trivanadium silicide (V3Si) (space group C2, monoclinic), gallium dopant on a silicon site (Ga_Si), 1 of 8 replaced
functional: mBEEF
remark: doubtful: it includes the strain energy of another functional's geometry
substitution energy: 1.16 eV

Zr3CoSi3 (space group C2/m, monoclinic)
functional: r2SCAN+SOC
density of states within about 0.4 eV of the Fermi level: 0.510 states/eV per atom

KAsH (space group P1, triclinic)
functional: r2SCAN
mean electron mass: 0.43 m_e

tellurium (Te) (space group Pm-3m, cubic), (111) facet, film thickness 9.1 Å
functional: HSE06
remark: doubtful
density of states within about 0.2 eV of the Fermi level: 0.611 states/eV per atom

chalcopyrite copper aluminum selenide (space group I-42d, tetragonal), indium dopant on a copper site (In_Cu), 1 of 10 replaced
functional: HSE06
calculated widest gap near the Fermi level: 1.180 eV
calculated gap between filled and empty levels: 1.180 eV
measured: undoped CuAlSe2 (I-42d): band gap = 2.72 eV (298 K, direct)

SrFeN2 (space group P21/c), (001) surface, 12.3 Å film
functional: PBEsol
work function: 2.69 eV

Al2SnTe (space group I-42d, tetragonal)
functional: r2SCAN
bulk modulus: 47 GPa

InGa6P7 (space group P1, triclinic), neutral phosphorus vacancy (V_P) (site 3 of 4), calculated in a cell of 28 atoms
functional: r2SCAN+D4
remark: doubtful: the moment doesn't fit the electron count, so bands are partly filled on this k-mesh
calculated widest gap near the Fermi level: 0.626 eV
calculated gap between filled and empty levels: 0.000 eV

AgSn4Se5(110) slab (space group I4/m, tetragonal), film thickness 19.6 Å
functional: HSE06
calculated band gap: 0.00 eV

La2Sc3 (space group R-3m), Zr substituting for Sc (next to 3 La and 9 Sc), 1 in 21
functional: PET-OMAD-S (machine-learned potential)
substitution energy: -0.23 eV

Ag3Sn(100) slab (space group Imm2, orthorhombic), film thickness 9.4 Å
functional: PBEsol
calculated band gap: 0.00 eV
measured: bulk Ag3Sn (Pmmn): band gap = 0 eV (a metal, no gap)

PdTeI (space group P42/mmc)
functional: PBEsol
density of states within about 0.4 eV of the Fermi level: 0.496 states/eV per atom

V4Mo3 (space group R-3m, rhombohedral)
functional: LDA
remark: doubtful: it includes the strain energy of another functional's geometry
energy of formation: -0.11 eV/atom

PtTeSe4 (space group P-1, triclinic), 2D slab, thickness 1 layer
functional: HSE06+D3(BJ)
ionization energy: 5.61 eV

BaInSnH (space group P3m1, trigonal), silicon dopant on an indium site (Si_In), 1 of 9 replaced
functional: r2SCAN
lattice constant a: 4.766 Å
lattice constant c: 5.413 Å
mean distance from the doped site to its nearest neighbour: 1.585 Å
change in volume per atom: -1.008 %

orthorhombic stannous sulfide (space group Pnma, orthorhombic), molybdenum dopant on a tin site (Mo_Sn), 1 of 16 replaced
functional: PBEsol+DMFT
largest lasting moment of a d shell in the paramagnet: 3.080 μB
largest instantaneous moment of a d shell: 3.293 μB